CsAlTiO4(130) surface [Imm2]
functional: r2SCAN
surface energy: 0.94 J m⁻²